Computed values

Mg8Fe2O11 in P-1, No. 2
functional: r2SCAN
atomic volume: 9.7 Å³/atom

Y2Ni2S5 in Cmc21, No. 36
functional: r2SCAN
atomic volume: 18.0 Å³/atom

TiFeSi in Pnma
functional: PBEsol
net spin moment: 0.00 μB/atom

rock salt NiO
functional: HSE06
net spin moment: 0.00 μB/atom